DFT results

According to PET-OMat-S (machine-learned potential), Ti2Pd2GaBi (space group I-42d, #122) (remark: without LO-TO splitting) has a top zone-centre optical mode of 255 cm-1.
According to MACE-MPA-0 (machine-learned potential), Au13Cu2 (space group P-1, #2) (remark: without LO-TO splitting) has a top zone-centre optical mode of 136 cm-1.
According to DFT (PBEsol), La8PtAu2 (space group C2/m, #12) (remark: without LO-TO splitting) has a top zone-centre optical mode of 127 cm-1.
According to PET-OMAD-S (machine-learned potential), YPtAg2 (space group I4/mmm, #139) (remark: without LO-TO splitting) has a top zone-centre optical mode of 190 cm-1.
At the PET-OMat-S (machine-learned potential) level, CaNiAgGe (space group P4/nmm, #129) (remark: without LO-TO splitting) shows a top zone-centre optical mode of 251 cm-1.
At the DFT (PBEsol) level, NiAuSnSb (space group P3m1, #156) (remark: without LO-TO splitting) shows a top zone-centre optical mode of 216 cm-1.
At the SevenNet-0 (machine-learned potential) level, Sc6GeS5 (space group C2/m, #12) (remark: without LO-TO splitting) shows a top zone-centre optical mode of 276 cm-1.
At the SevenNet-0+D3(BJ) (machine-learned potential) level, ZrSn4S2Se8 (space group Cm) (remark: without LO-TO splitting) shows a top zone-centre optical mode of 251 cm-1.
According to MACE-MPA-0 (machine-learned potential), ScPtGaAl (space group Cmc21) (remark: without LO-TO splitting) has a top zone-centre optical mode of 304 cm-1.
At the PET-OMAD-S+D3(BJ) (machine-learned potential) level, Al2SSe2 (space group Imm2) (remark: without LO-TO splitting) shows a top zone-centre optical mode of 488 cm-1.
According to PET-MAD-S 1.6 (machine-learned potential), Au8In2Ge (space group Immm, #71) (remark: without LO-TO splitting) has a top zone-centre optical mode of 145 cm-1.
At the DFT (PBEsol) level, RbLiBr2 (space group Immm, #71) (remark: without LO-TO splitting) shows a top zone-centre optical mode of 371 cm-1.